{"compound": "diamond cubic Si", "space_group": "Fd-3m", "system": "Au on Si's site next to interstitial H, charge 0, spin 1, about Cs symmetry, nucleus: Si with 4 Si at 2.36 to 2.37 Å, 6.01 Å from the atom with the most spin, mean of 2 alike", "method": "PBEsol on HSE06 geometries", "remark": "the ground state is unsure; the isotropic part lacks core polarization", "A_iso(²⁹Si) [MHz]": -9.88, "²⁹Si anisotropic hyperfine parameter b (with A∥ = a + 2b) [MHz]": -2.12}